Computed values

GGA-PBEsol predicts that Sn₂ZnMgSe₄ [Pm] (periodic 1/1 multilayer) has a calculated density of 5.022 g/cm³, an average nearest-neighbour interatomic distance of 2.574 angstrom, a length of lattice vector a of 4.058 angstrom, a b-axis length of 4.214 angstrom, a c lattice constant of 12.43 angstrom and a conventional-cell β of 90.84 °.